[DFT (r2SCAN)] Zn₂HfCN₄ in P3̄m1: net magnetization = 0.00 μB/atom